At the r²SCAN level, a neutral sulfur-on-bromine antisite defect in ScBi$_2$S$_4$Br (C2/m) (48-site supercell) shows a calculated occupied-unoccupied gap of 0.754 eV.